| compound | space group | theory | remark | energy of mixing from ScAlO3 and ScGaO3 in the R-3 structure [meV/atom] |
|---|---|---|---|---|
| Sc₂AlGaO₆ | R3, No. 146 | DFT-PBEsol | doubtful: it includes the strain energy of another functional's geometry | 1.070 |